Calculated properties

[r²SCAN+rVV10] BuPO3H2 adsorbed on amorphous SiO2 with 4.1 F per nm², coverage 0.69 per nm², intact (remark: one small patch, and a learned potential made the glass; the surface is metastable, as it has a lower form): Q_Bader(adsorbate), net = 0.02 e, adsorbate-induced shift of the vacuum level = -0.77 eV
[r²SCAN with semicore states] a-InGaZnO4 (cooling rate 270 K/ps), Zn atom (bonded to 4 O at 1.87 to 2.10 Å), defect-free, quenched sample 3 (remark: such values missed their lab check; a learned potential made the glass): nuclear quadrupole coupling constant C_Q of ⁶⁷Zn = 22.7 MHz